DFT results

Fe2Al5 in C2/m by r2SCAN → total magnetic moment per atom 0.00 μB per atom
tetragonal Nd3Si6N11 in P4bm, no. 100 by r2SCAN (remark: 4f moments left out) → total magnetic moment per atom 0.00 μB per atom
SrMoO3 in C2/m by r2SCAN+U → total magnetic moment per atom 0.00 μB per atom
rhombohedral intermetallic Ba2Mg17 in R-3m, no. 166 by r2SCAN+rVV10 → total magnetic moment per atom 0.00 μB per atom